Compound & Symmetry & Case & Theory & Distance between Rh and its nearest neighbor Te in the +1 charge state [Å] & Rh off-site displacement, q = +1 [Å] & Distance between Rh and its nearest neighbor Te in the 0 charge state [Å] & Rh off-site displacement, q = 0 [Å] & Distance between Rh and its nearest neighbor Te in the -1 charge state [Å] & Rh off-site displacement, q = -1 [Å] \\
\hline
ordered Mg$_{0.75}$Cd$_{0.25}$Te & P-43m & Rh dopant on a Cd site (RhCd), atomically ordered alloy & r2SCAN+rVV10 & 2.62 & 0.02 & 2.68 & 0.01 & 2.68 & 0.27 \\